DFT results

With rev-vdW-DF2, we obtain for the band of the Hf-Cl stretch of Cl bonded to Hf (mixed with the La-O stretch of O bonded to Hf and two La; one mode per cell) at the reacting site after the step HfCl4 → HfCl3* + Cl* on bare hexagonal La2O3(0001) (computational cell 1.2 nm² in area) (remark: not checked against measurements; other bonds also changed, which the equation doesn't show; the product may have lower forms) an infrared intensity per cell for polarization perpendicular to the surface of 59 km/mol.